Calculated properties

tetragonal zinc tin sulfide Zn2SnS4 (#121) | r2SCAN meta-GGA | average volume of zinc atoms by Bader partitioning 13.3 Å3 | average volume of tin atoms by Bader partitioning 18.2 Å3 | average volume of sulfur atoms by Bader partitioning 28.2 Å3
trigonal RbPdIO6 (#149) | r2SCAN meta-GGA | average volume of rubidium atoms by Bader partitioning 27.0 Å3 | average volume of palladium atoms by Bader partitioning 11.2 Å3 | average volume of iodine atoms by Bader partitioning 8.8 Å3 | average volume of oxygen atoms by Bader partitioning 15.1 Å3
trigonal lithium cerium phosphide Li2CeP2 (#164) | r2SCAN meta-GGA | average volume of lithium atoms by Bader partitioning 3.8 Å3 | average volume of cerium atoms by Bader partitioning 19.7 Å3 | average volume of phosphorus atoms by Bader partitioning 36.1 Å3
Cu8AuSe6 (R-3) | r2SCAN meta-GGA | average volume of copper atoms by Bader partitioning 12.7 Å3 | average volume of gold atoms by Bader partitioning 20.2 Å3 | average volume of selenium atoms by Bader partitioning 25.2 Å3
monoclinic cesium molybdenum fluoride Cs4MoF7 (#12) | r²SCAN+U | average volume of cesium atoms by Bader partitioning 36.5 Å3 | average volume of molybdenum atoms by Bader partitioning 12.5 Å3 | average volume of fluorine atoms by Bader partitioning 17.1 Å3
CsYMnTe3 (Cmcm) | r²SCAN+rVV10 | average volume of cesium atoms by Bader partitioning 39.2 Å3 | average volume of yttrium atoms by Bader partitioning 16.3 Å3 | average volume of manganese atoms by Bader partitioning 16.1 Å3 | average volume of tellurium atoms by Bader partitioning 48.4 Å3
trigonal CaFePoO6 (#163) | r²SCAN+U | average volume of calcium atoms by Bader partitioning 12.5 Å3 | average volume of iron atoms by Bader partitioning 6.9 Å3 | average volume of polonium atoms by Bader partitioning 11.9 Å3 | average volume of oxygen atoms by Bader partitioning 14.8 Å3
monoclinic lanthanum cobalt germanide La3Co2Ge4 (#12) | r2SCAN meta-GGA | average volume of lanthanum atoms by Bader partitioning 22.7 Å3 | average volume of cobalt atoms by Bader partitioning 15.3 Å3 | average volume of germanium atoms by Bader partitioning 23.8 Å3
Tl (Im-3m) | r2SCAN meta-GGA | average volume of thallium atoms by Bader partitioning 30.1 Å3
triclinic intermetallic Pd4Au2Al (#1) | r2SCAN meta-GGA | average volume of palladium atoms by Bader partitioning 16.6 Å3 | average volume of gold atoms by Bader partitioning 17.8 Å3 | average volume of aluminum atoms by Bader partitioning 6.4 Å3
Ba4Cu (I4/m) | r2SCAN meta-GGA | average volume of barium atoms by Bader partitioning 50.8 Å3 | average volume of copper atoms by Bader partitioning 44.0 Å3
hexagonal GdYH2Br4 (#187) | r²SCAN+rVV10 | average volume of gadolinium atoms by Bader partitioning 15.7 Å3 | average volume of yttrium atoms by Bader partitioning 13.9 Å3 | average volume of hydrogen atoms by Bader partitioning 7.6 Å3 | average volume of bromine atoms by Bader partitioning 33.4 Å3
orthorhombic intermetallic Mg5HfPd6 (#71) | r2SCAN meta-GGA | average volume of magnesium atoms by Bader partitioning 5.6 Å3 | average volume of hafnium atoms by Bader partitioning 13.4 Å3 | average volume of palladium atoms by Bader partitioning 25.6 Å3
tetragonal intermetallic TbMn4Al8 (#139) | r2SCAN meta-GGA | average volume of terbium atoms by Bader partitioning 17.1 Å3 | average volume of manganese atoms by Bader partitioning 18.3 Å3 | average volume of aluminum atoms by Bader partitioning 13.9 Å3
orthorhombic zirconium aluminum silicide ZrAl2Si (#63) | r2SCAN meta-GGA | average volume of zirconium atoms by Bader partitioning 15.7 Å3 | average volume of aluminum atoms by Bader partitioning 12.1 Å3 | average volume of silicon atoms by Bader partitioning 26.6 Å3
tetragonal intermetallic TiCoPd2 (#123) | r2SCAN meta-GGA | average volume of titanium atoms by Bader partitioning 9.4 Å3 | average volume of cobalt atoms by Bader partitioning 12.5 Å3 | average volume of palladium atoms by Bader partitioning 16.7 Å3
Hf6Co5Rh (C2/m) | r2SCAN meta-GGA | average volume of hafnium atoms by Bader partitioning 13.9 Å3 | average volume of cobalt atoms by Bader partitioning 17.6 Å3 | average volume of rhodium atoms by Bader partitioning 20.5 Å3
rhombohedral molybdenum manganese silicide Mo2Mn3Si (#166) | r2SCAN meta-GGA | average volume of molybdenum atoms by Bader partitioning 15.6 Å3 | average volume of manganese atoms by Bader partitioning 11.3 Å3 | average volume of silicon atoms by Bader partitioning 13.9 Å3
monoclinic scandium aluminum germanide Sc2AlGe2 (#12) | r2SCAN meta-GGA | average volume of scandium atoms by Bader partitioning 12.3 Å3 | average volume of aluminum atoms by Bader partitioning 12.4 Å3 | average volume of germanium atoms by Bader partitioning 27.6 Å3
hexagonal intermetallic Mg14MnZn (#187) | r2SCAN meta-GGA | average volume of magnesium atoms by Bader partitioning 15.9 Å3 | average volume of manganese atoms by Bader partitioning 59.5 Å3 | average volume of zinc atoms by Bader partitioning 42.3 Å3
tetragonal intermetallic HfNi9Sn2 (#123) | r2SCAN meta-GGA | average volume of hafnium atoms by Bader partitioning 11.9 Å3 | average volume of nickel atoms by Bader partitioning 12.1 Å3 | average volume of tin atoms by Bader partitioning 14.8 Å3
cubic La6Sn2CO (#225) | r2SCAN meta-GGA | average volume of lanthanum atoms by Bader partitioning 25.0 Å3 | average volume of tin atoms by Bader partitioning 45.8 Å3 | average volume of carbon atoms by Bader partitioning 16.8 Å3 | average volume of oxygen atoms by Bader partitioning 13.2 Å3
orthorhombic vanadium rhodium silicide V5Rh6Si (#71) | r2SCAN meta-GGA | average volume of vanadium atoms by Bader partitioning 9.9 Å3 | average volume of rhodium atoms by Bader partitioning 16.9 Å3 | average volume of silicon atoms by Bader partitioning 10.1 Å3
tetragonal erbium indium germanide Er11In6Ge4 (#139) | r2SCAN meta-GGA | average volume of erbium atoms by Bader partitioning 18.2 Å3 | average volume of indium atoms by Bader partitioning 31.7 Å3 | average volume of germanium atoms by Bader partitioning 32.2 Å3
PbV2O6 (Pnma) | r2SCAN meta-GGA | average volume of lead atoms by Bader partitioning 19.5 Å3 | average volume of vanadium atoms by Bader partitioning 6.8 Å3 | average volume of oxygen atoms by Bader partitioning 13.5 Å3
YCoRuSi2 (I-4m2) | r2SCAN meta-GGA | average volume of yttrium atoms by Bader partitioning 14.4 Å3 | average volume of cobalt atoms by Bader partitioning 13.9 Å3 | average volume of ruthenium atoms by Bader partitioning 20.0 Å3 | average volume of silicon atoms by Bader partitioning 14.7 Å3
monoclinic lithium nickel oxide Li2NiO3 (#12) | r²SCAN+U | average volume of lithium atoms by Bader partitioning 2.7 Å3 | average volume of nickel atoms by Bader partitioning 6.5 Å3 | average volume of oxygen atoms by Bader partitioning 11.7 Å3
triclinic IrSi3As2 (#1) | r2SCAN meta-GGA | average volume of iridium atoms by Bader partitioning 22.5 Å3 | average volume of silicon atoms by Bader partitioning 13.1 Å3 | average volume of arsenic atoms by Bader partitioning 23.3 Å3
tetragonal Ni12Ge3Sb (#123) | r2SCAN meta-GGA | average volume of nickel atoms by Bader partitioning 10.8 Å3 | average volume of germanium atoms by Bader partitioning 12.5 Å3 | average volume of antimony atoms by Bader partitioning 15.5 Å3
orthorhombic intermetallic CaY3In2 (#51) | r2SCAN meta-GGA | average volume of calcium atoms by Bader partitioning 16.3 Å3 | average volume of yttrium atoms by Bader partitioning 20.8 Å3 | average volume of indium atoms by Bader partitioning 46.8 Å3
monoclinic calcium actinium neptunium oxide CaAc2NpO6 (#14) | r²SCAN+U | average volume of calcium atoms by Bader partitioning 11.5 Å3 | average volume of actinium atoms by Bader partitioning 22.3 Å3 | average volume of neptunium atoms by Bader partitioning 16.1 Å3 | average volume of oxygen atoms by Bader partitioning 15.4 Å3
tetragonal intermetallic BaPdZnGa2 (#119) | r2SCAN meta-GGA | average volume of barium atoms by Bader partitioning 25.9 Å3 | average volume of palladium atoms by Bader partitioning 23.1 Å3 | average volume of zinc atoms by Bader partitioning 18.5 Å3 | average volume of gallium atoms by Bader partitioning 20.9 Å3